DFT results

| formula | case | theory | remark | result |
|---|---|---|---|---|
| β-Si3N4(0001) with 6.0 NH2 and 6.0 NH per nm² | etch step (*N)2SiF2 + HF(g) + H2O(g) → (*N)SiF3 + *NH + H2O(g) (HF breaking the Si-N back bond, with H2O as the proton's relay; once the site has reacted with 1 HF; the site also has a dative bond to *NH2), 1.50 nm² cell | rev-vdW-DF2//r2SCAN+rVV10 | not checked against measurements; a better way to the gas may need less | energy to desorb the gaseous product 0.39 eV |
| clean rutile-type GeO2(110) | etch step *Ge + *OH + HBr(g) → *Ge-Br + H2O(g) (HBr turning OH into H2O; once the site has reacted with 1 HBr), in-plane cell area of 1.07 nm² | r2SCAN+rVV10 | not checked against measurements; a better way to the gas may need less; sensitive to the slab's thickness | E_des of the gaseous product 2.28 eV |
| pristine RuO2(110) surface | etch step *Ru + *OH + HF(g) → *Ru-F + H2O(g) (HF turning OH into H2O; once the site has reacted with 1 HF), cell area 1.18 nm² | RPBE//r2SCAN+rVV10 | not checked against measurements; a better way to the gas may need less; its electronic state is in doubt; r2SCAN+rVV10's magnetism here may be an artefact | energy to desorb the gaseous product 1.42 eV |
| bare tetragonal W2N(001), of the β-Mo2N type | etch step *W + *NH2 + HF(g) → *W-F + NH3(g) (HF turning NH2 into NH3; once the site has reacted with 2 HF), cell area 1.46 nm² | RPBE//r2SCAN+rVV10 | not checked against measurements; a better way to the gas may need less; its electronic state is in doubt; the surface is metastable, as it has a lower form | energy to desorb the gaseous product 1.30 eV |
| bare rutile SnO2(110) | etch step *OH + *OH → *O + H2O(g) (H2O forming from OH and a neighbouring OH; once the site has reacted with 2 HBr), 1.29 nm² cell | rev-vdW-DF2//r2SCAN+rVV10 | not checked against measurements; includes a rearrangement after desorption; sensitive to the slab's thickness | E_des of the gaseous product 0.72 eV |
| clean In0.5Ga0.5As(110) | etch step *Ga + *AsH2 + HBr(g) → *Ga-Br + AsH3(g) (HBr turning AsH2 into AsH3, with its Br going to Ga; once the site has reacted with 2 HBr), in-plane cell area of 1.46 nm² | HSE06-D3(BJ)//r2SCAN+rVV10 | not checked against measurements; a better way to the gas may need less; includes a rearrangement after desorption; the alloy is an ordered stand-in | E_des of the gaseous product 0.24 eV |
| Si(111), with one H on each top Si atom | etch step (*Si)2SiI2 → the surface without it + SiI2(g) (SiI2 leaving; once the site has reacted with 1 HI), 1.15 nm² cell | RPBE//r2SCAN+rVV10 | r2SCAN+rVV10 missed its lab check on desorption; the product is barely a minimum | E_des of the gaseous product -0.43 eV |
| otherwise clean GaAs(001) with the c(4×4)α reconstruction | reaction AsH3(g) + Cl* → AsH2* + HCl(g) (exchange with a surface group; the molecule's H atom bonds to the surface group's Cl atom, and the rest of the molecule stays on the surface) at a surface Ga atom, with H on a neighbouring As, dimer in the middle of its block, 1.28 nm² surface cell | RPBE//r2SCAN+rVV10 | not checked against measurements; includes a rearrangement after desorption | desorption energy of the volatile product -0.59 eV |
| GaN(10-10) with all outermost Ga and N atoms singly capped by F and H respectively | etch step *GaF + *NH + HF(g) + HF(g) → *GaF-F + *NH-H + HF(g) (HF splitting its H-F bond over GaF and NH, with a second HF as the proton's relay), in-plane cell area of 0.99 nm² | RPBE//r2SCAN+rVV10 | not checked against measurements; a better way to the gas may need less | E_des of the gaseous product 0.10 eV |
| α-quartz SiO2(10-10) with 7.6 vicinal silanols per nm² | etch step (*O)3SiF + HF(g) + HF(g) → (*O)2SiF2 + *OH + HF(g) (HF breaking the Si-O back bond, with a second HF as the proton's relay), in-plane cell area of 1.31 nm² | r2SCAN+rVV10 | not checked against measurements; a better way to the gas may need less; the reference surface relaxed to a lower form | E_des of the gaseous product 0.35 eV |
| bare wurtzite ZnO(10-10) | etch step *OH + *OH → *O + H2O(g) (H2O forming from OH and a neighbouring OH; once the site has reacted with 2 HF), 1.34 nm² cell | RPBE//r2SCAN+rVV10 | not checked against measurements; a better way to the gas may need less; includes a rearrangement after desorption | E_des of the gaseous product 1.33 eV |
| Ta2O5 (amorphous, OH surface density 4.7/nm²) | etch step *Ta + *OH + HI(g) → *Ta-I + H2O(g) (HI turning OH into H2O), site Ta initially bonded to O at 1.86, 1.90, 1.93, 1.97, 2.16 and 2.17 Å, 1.27 nm² cell | r2SCAN+rVV10 | not checked against measurements; a better way to the gas may need less; one patch of a glass that a learned potential made; the surface is metastable, as it has a lower form | E_des of the gaseous product 0.26 eV |
| hydrogen-passivated Ge(100)-2×1 surface with one hydrogen atom on each dimer atom | etch step (*Ge)2(*GeH)GeH + Br(g) → (*Ge)2(*GeH)Ge• + HBr(g) (Br• taking H), in-plane cell area of 1.28 nm² | HSE06-D3(BJ)//r2SCAN+rVV10 | not checked against measurements; the path is probably at a poor site | E_des of the gaseous product 0.34 eV |
| hydroxylated monoclinic HfO2(-111), with 2.3 terminal OH and 2.3 bridging OH per nm² | reaction O-H* + O-SiH(NMe2)2* → (O)2SiH(NMe2)* + HNMe2 (later ligand exchange; following O-H* + SiH(NMe2)3 → O-SiH(NMe2)2* + HNMe2; the grafted Si is bonded to one O of the surface), 1.31 nm² cell | HSE06-D3(BJ)//r2SCAN+rVV10 | not checked against measurements; includes a rearrangement after desorption; other bonds change too; the by-product is still bonded | energy of desorption of the volatile reaction product -0.18 eV |